Simulation summary

Calculations on Al at the Mo Σ3 (111) symmetric tilt GB with [1$\bar{1}$0] tilt axis (bcc) (substitutional at the most compressed Mo site, one solute per 0.69 nm²) with r²SCAN (remark: this method missed its lab check) yield an energy of the segregated solute minus that of the solute on a substitutional site in bulk Mo of -0.17 eV.